DFT results

- pristine InP (110) facet, Cl atom (bonded to In of the surface) of reacted SiCl4 (split into Cl3Si (on P) and Cl (on In)), adsorbate coverage of 0.68 per nm²: r2SCAN+rVV10 (remark: other products may be lower) Cl–In bond length to the surface 2.38 angstrom, vertical distance above the highest heavy atom of the adsorbate-free surface 1.7 angstrom
- OH-terminated amorphous HfO2 (6.7 OH nm⁻²), Cl atom (bonded to In, and to Hf of the surface) of intact adsorbed InCl3, adsorbate coverage of 0.84 per nm²: r2SCAN+rVV10 (remark: one small patch, and a learned potential made the glass) bond length d(Cl-In) 2.58 angstrom, Cl–Hf bond length to the surface 2.67 angstrom, vertical distance above the highest heavy atom of the adsorbate-free surface -0.5 angstrom